Simulation summary

- BiSb3Te6 (Cm), neutral Te vacancy (site 4 of 6), 30-atom cell: MS2 calculated gap between the highest occupied and lowest unoccupied levels 0.113 eV
- cubic Hf₃O₈Ti (P-43m, #215), substitutional Ta impurity at the Ti site, 1 in every 4 substituted: DFT-PBE a-axis lattice constant 5.082 Å, average bond length at the dopant site (4 nearest neighbors) 1.896 Å, relative change in mean atomic volume 0.493 %
- cubic Mg (Fm-3m, #225), (311)-oriented surface, film 8.1 angstroms in thickness: DFT-r2SCAN work function φ 3.69 eV [measured: Mg (phase not stated): work function 3.66 eV (polycrystal or average over low-index faces)]
- GaIn₅Te₆, sheet: DFT (LDA) EA 4.32 eV
- trigonal CuO₂Zn (P3m1, #156), substitutional F impurity at the O site (site 2 of 6), 1 in every 18 substituted: DFT-r2SCAN substitution energy -1.52 eV
- Cu3Ti-type Cu₃Sn, (100)-oriented surface, film 4.3 angstroms in thickness: DFT-r2SCAN work function φ 4.60 eV
- cubic PtSSi (P2₁3, #198): vdW-DF-cx calculated VBM–CBM gap 1.30 eV
- SnSi3 (R3m), (11-20) surface, 8.1 Å film, hydrogen-capped: HSEsol calculated VBM–CBM gap 1.72 eV
- D019 Co₃W (P6₃/mmc, #194): DFT-r2SCAN magnetic moment 0.43 Bohr magnetons per atom
- rhombohedral GeSSnTe (R3m, #160), (11-20)-oriented surface, film 8.3 angstroms in thickness: DFT-PBEsol ionization energy 4.71 eV
- rhombohedral SSeZn₂ (R3m, #160), (11-20)-oriented surface, film 3.9 angstroms in thickness: DFT-PBE ionization energy 5.95 eV
- monoclinic Bi₂BrI₅ (Cm, #8), sheet, 1 layer thick: PET-OMAD-S+D3(BJ) (machine-learned potential) formation energy per atom -0.73 eV/atom